DFT results

Q: What does r²SCAN give for the Mg₂Zn₂S₃Se(112̄0) surface [P3m1] (slab thickness = 7.9 Å)?
A: The electron affinity is 3.1 eV.

Task: estimate the WC result for the GaAl₄P₃As₂(112̄0) surface [R3m] (slab thickness = 3.9 Å).
Answer: electron affinity 3.7 eV

Task: estimate the GGA-PBE result for the Al₄GeO₈(001) surface [C2/m] (slab thickness = 22.8 Å).
Answer: electron affinity 4.6 eV

Task: estimate the rev-vdW-DF2 result for the (112̄0) face of SnGe₅ (tin germanide) [P3m1] (H-passivated thin film, t = 6.3 Å).
Answer: electron affinity 3.9 eV

Task: estimate the GGA-PBE result for the (100) surface of Cd4ZnTe5 [Imm2] (4.6 Å film).
Answer: electron affinity 3.4 eV

Q: What does r²SCAN give for the magnesium germanium nitride(112̄0) surface [P3m1] (slab thickness = 9.6 Å)?
A: The electron affinity is 3.9 eV.

Q: What does GGA-PBE give for the (010) surface of MgV2O6 [C2/m] (6.9 Å film)?
A: The electron affinity is 4.7 eV.

Task: estimate the GGA-PBE result for a (010) thin film of calcium difluoride (approximately 8 Å thick).
Answer: electron affinity 2.3 eV

Q: What does DFT-LDA give for the (10-10) surface of wurtzite MgO [P63mc] (5.7 Å film)?
A: The electron affinity is 2.9 eV.
In experiments on MgO (Fm-3m), the electron affinity is 0.85 eV.

Q: What does GGA-PBE give for the rock salt barium monosulfide(110) surface (slab thickness = 11.2 Å)?
A: The electron affinity is 1.9 eV.
As measured, BaS (cubic, Fm-3m) has an electron affinity of 0.84 eV (800 K).

Task: estimate the HSE result for the (11-20) surface of MgZnO2 [P3m1] (9.8 Å film).
Answer: electron affinity 3.1 eV

Task: estimate the HSE06@PBE result for the intermetallic KMgBi(100) surface [P4/nmm] (slab thickness = 12.2 Å).
Answer: electron affinity 2.9 eV

Task: estimate the HSEsol result for the wurtzite indium mononitride(101̄0) surface [P6₃mc] (slab thickness = 12.2 Å).
Answer: electron affinity 4.9 eV
When InN (P63mc) is measured, the electron affinity is 5.8 eV.

Q: What does GGA-PBE give for the lithium borocarbide(112̄0) surface [P6₃/mmc] (slab thickness = 8.2 Å)?
A: The electron affinity is 3.4 eV.

Q: What does LAK give for the (101̄1) face of BaCd₂P₂ (barium cadmium phosphide) [P3̄m1] (slab thickness = 10.3 Å)?
A: The electron affinity is 2.2 eV.

Task: estimate the r²SCAN result for the wurtzite boron nitride(112̄0) surface (slab thickness = 10.2 Å).
Answer: electron affinity 2.3 eV
Measurements on BN (cubic, F-43m) find an electron affinity of -0.3 eV.